DFT results

## α-cristobalite SiO2(101) with 4.9 single silanols per nm², band of the Si-O stretch of O bonded to Mo and Si (mixed with the Mo-O stretch of O bonded to Mo and Si; one mode per cell) at the reacting site after the step O-MoCl4* + H2S → O-MoCl3(SH)* + HCl (earlier: MoCl5 binds at O-H and loses Cl as HCl), 1.6 nm² cell
rev-vdW-DF2 results
remark: such values missed their lab check in r2SCAN+rVV10; the product may have lower forms
harmonic vibrational wavenumber ν̃: 922 cm^-1